Simulation summary

* Ga4Bi2SeS [I-4m2]: DFT-r2SCAN crystallographic density Dx 7.312 g/cm3, average nearest-neighbor distance ⟨dNN⟩ 2.641 Å, lattice parameter along the a axis 5.734 Å, lattice parameter c 11.16 Å, mean distance between the gallium site and the 6 closest atoms 2.848 Å
* F [Fmmm], pressure: 4 GPa: DFT (LDA) electron band mass 0.81 mₑ